Calculated properties

[HSE06-D3(BJ)//r2SCAN+rVV10] OH/H-terminated Ge(100)-(2×1) (one of each per dimer, all OH on one side of the row), etch step (*Ge)2(*GeH)Ge(OH) + HF(g) + HF(g) → (*Ge)2GeF(OH) + *GeH2 + HF(g) (HF breaking the Ge-Ge dimer bond, with a second HF as the proton's relay), at the Ge that loses its 2.51 Å bond, starting from O at 1.80 Å and Ge at 2.44, 2.45, 2.51 Å, 1.28 nm² surface cell (remark: its k-points omit Γ, so the gap may be too wide): computed thin-slab energy gap before the reaction step, taking surface states into account = 1.77 eV, position of the slab's highest filled level prior to reaction, with the vacuum level set to zero = -5.32 eV, E_LUMO − E_vac of the slab before reaction = -3.55 eV, computed thin-slab band gap including surface states after the reaction step and removal of any gaseous product = 1.84 eV, E_HOMO − E_vac of the slab (after the step, any gaseous product desorbed) = -5.34 eV, vacuum-aligned lowest unoccupied level of the product slab, free of gaseous products = -3.50 eV
[r2SCAN+rVV10] (0001) surface of β-Si₃N₄ terminated by OH (6.0 nm⁻²) and NH (6.0 nm⁻²), etch step (*N)2(*NH)Si(OH) + H2O(g) + H2O(g) → (*N)2Si(OH)2···*NH2 + H2O(g) (H2O adding across the Si-N back bond (to *NH), with a second H2O as the proton's relay), 1.50 nm² surface cell (remark: one edge is a state of the slab's back; the surface is metastable, as it has a lower form): computed thin-slab energy gap before the reaction step, taking surface states into account = 4.63 eV, computed E_gap (thin slab, incl. surface states, TS) = 4.62 eV, computed thin-slab band gap including surface states after the reaction step and removal of any gaseous product = 4.62 eV
[HSE06-D3(BJ)//r2SCAN+rVV10] α-cristobalite SiO₂(101) surface with 4.9 single silanols/nm², etch step (*NH)SiF2(CH3) + HF(g) → *NH2 + SiF3(CH3)(g) (HF breaking the last Si-N back bond), 1.63 nm² surface cell: computed thin-slab energy gap before the reaction step, taking surface states into account = 6.91 eV, position of the slab's highest filled level prior to reaction, with the vacuum level set to zero = -8.00 eV, E_LUMO − E_vac of the slab before reaction = -1.09 eV, computed thin-slab band gap including surface states after the reaction step and removal of any gaseous product = 6.21 eV, E_HOMO − E_vac of the slab (after the step, any gaseous product desorbed) = -7.47 eV, vacuum-aligned lowest unoccupied level of the product slab, free of gaseous products = -1.26 eV
[HSE06-D3(BJ)//r2SCAN+rVV10] Si(100)-2×1 with the dangling bond of every dimer atom saturated by one Cl, etch step (*Si)2(*SiCl)SiCl + Cl2(g) → (*Si)2SiCl2 + *SiCl2 (Cl2 breaking the Si-Si dimer bond; biaxially strained by +2%), 1.23 nm² surface cell (remark: a state is metallic, and so sensitive to the k-mesh; its electronic state is in doubt; its k-points omit Γ, so the gap may be too wide): computed E_gap (thin slab, incl. surface states, TS) = 0.39 eV
[HSE06-D3(BJ)//r2SCAN+rVV10] bare wurtzite ZnO(10-10), etch step NF3(g) → F (on 1 Zn) + F (on 2 Zn) + NF (on 1 O), with the surface's Zn-O formed, and Zn-O parted (NF3 breaking its N-F bond), 1.34 nm² cell: computed thin-slab energy gap before the reaction step, taking surface states into account = 2.51 eV, position of the slab's highest filled level prior to reaction, with the vacuum level set to zero = -6.72 eV, E_LUMO − E_vac of the slab before reaction = -4.21 eV, computed E_gap (thin slab, incl. surface states, TS) = 2.47 eV, computed gap between the highest occupied and lowest unoccupied levels of the thin slab with adsorbed products, including surface states = 2.55 eV
[HSE06-D3(BJ)//r2SCAN+rVV10] Si0.5Ge0.5(100)-(2×1), with one F on each dimer atom, etch step (*GeF)(*Si)2SiF + H(g) → (*Si)2SiHF + *GeF• (H• breaking the Si-Ge dimer bond, from the Si side), at a site with one Si that starts bonded to F at 1.60, Si at 2.35, Si at 2.36 and Ge at 2.47 Å, whose 2.47 Å bond breaks, 1.22 nm² cell (remark: its k-points omit Γ, so the gap may be too wide; one random arrangement of the alloy): computed thin-slab energy gap before the reaction step, taking surface states into account = 1.82 eV, position of the slab's highest filled level prior to reaction, with the vacuum level set to zero = -7.38 eV, E_LUMO − E_vac of the slab before reaction = -5.55 eV, computed gap between the highest occupied and lowest unoccupied levels of the thin slab with adsorbed products, including surface states = 1.36 eV